Simulation summary

WPd₂Pt (#139), +4.5% biaxial strain in the (001) plane by r2SCAN meta-GGA -> cell length a 4.011 Å, c-axis lattice parameter 7.714 Å, mass per unit volume 15.83 g/cc, mean distance to the closest neighbouring atom 2.783 Å, shortest Pt–X distance (X in the first shell) 2.783 Å, longest Pt–X distance (X = first-shell neighbor) 2.837 Å
C₂Cl₄N₃P (#63), at 8 GPa by r2SCAN+D3(BJ) -> cell length a 6.242 Å, cell length b 12.16 Å, c-axis lattice parameter 7.939 Å, mass per unit volume 2.633 g/cc, mean distance to the closest neighbouring atom 1.544 Å, shortest Cl–X distance (X in the first shell) 1.721 Å